## YKSiS4 in P21, no. 4
DFT (r2SCAN) results
bulk over shear modulus: 1.66
longitudinal sound speed: 4.26 km/s
transverse sound speed: 2.46 km/s
mean sound speed: 2.73 km/s
Debye temperature: 279 K
minimum lattice thermal conductivity: 0.60 W/(m K)

## AgSr6Ba2 in Fm-3m, no. 225
DFT (r2SCAN) results
remark: metallic, and in good metals electrons carry most of the heat
bulk over shear modulus: 2.11
longitudinal sound speed: 2.58 km/s
transverse sound speed: 1.39 km/s
mean sound speed: 1.55 km/s
Debye temperature: 121 K
minimum lattice thermal conductivity: 0.21 W/(m K)